r²SCAN+rVV10 run on Ag2UCl6 [P321, no. 150] finished: enthalpy of formation = -1.5 eV atom⁻¹